Computed values

Task: estimate the r2SCAN ΔSCF on r2SCAN+rVV10 geometries result for a surface Cu atom (bonded to O, and to O of the adsorbate; 0.6 Å below the adsorbate-free surface's top heavy atom; one of 2 alike) beside reacted hexafluoroacetylacetone (enol) (split into C5HF6O2 (on Cu) and H (on O)) on clean Cu₂O(111) (coverage 0.81 per nm²) (remark: its lab check passed, but had no case like this; another termination may be more stable; the surface is metastable, as it has a lower form; includes a rearrangement of the slab; its calibration, in a metal, may not carry over; other products may be lower; less sure for a transition metal in a compound).
Answer: core-level Cu 2p3/2 binding energy (from the vacuum level of the adsorbate-free surface, calibrated to one measured line) 937.65 eV

Task: estimate the PBEsol ΔSCF on r2SCAN+rVV10 geometries result for a Cu atom (in C5H12CuSi; bonded to 2 C, and to 2 O of the surface) of the adsorbed product of the step O-H* + Cu(hfac)(vtms) → O-Cu(vtms)* + Hhfac (vtms = vinyltrimethylsilane) on hydroxylated monoclinic HfO2(-111), with 2.3 terminal OH and 2.3 bridging OH per nm² (coverage 0.76 per nm²) (remark: its lab check passed, but had no case like this; its calibration, in a metal, may not carry over; the product may have lower forms; less sure for a transition metal in a compound).
Answer: core-level Cu 2p3/2 binding energy (from the vacuum level of the adsorbate-free surface, calibrated to one measured line) 938.49 eV

Q: What does r2SCAN ΔSCF on r2SCAN+rVV10 geometries give for a surface Cu atom (bonded to 9 Cu, and to C of the adsorbate; level with the adsorbate-free surface's top heavy atom) beside intact adsorbed dicobalt hexacarbonyl tert-butylacetylene on adsorbate-free Cu (111) facet (coverage 0.67 per nm²) (remark: its lab check passed, but had no case like this; partly dissociated, with a bond stretched by over 18%)?
A: The core-level Cu 2p3/2 binding energy (from the Fermi level, calibrated to one measured line) is 932.71 eV, the core-level Cu 2p3/2 binding-energy shift (relative to the substrate's own line) is -0.09 eV, the initial-state part of the Cu 2p3/2 shift (relative to the substrate's own line) is -0.18 eV and the final-state (screening) part of the Cu 2p3/2 shift (relative to the substrate's own line) is 0.09 eV.